Task: estimate the rev-vdW-DF2 result for the band of the Hf-O stretch of OH bonded to Hf (one mode per cell) at the reacting site after the step (O)2HfCl2* + H2O → (O)2HfCl(OH)* + HCl (earlier: HfCl4 binds at O-H and loses Cl as HCl, then the grafted group loses Cl as HCl to another O-H) on amorphous SiO2 surface model (OH coverage = 4.1 nm⁻²) (A_cell = 1.5 nm²) (remark: such values missed their lab check in r2SCAN+rVV10; one small patch, and a learned potential made the glass; the product may have lower forms; less sure, as it couples to atoms that were held).
Answer: ω_harm 704 1/cm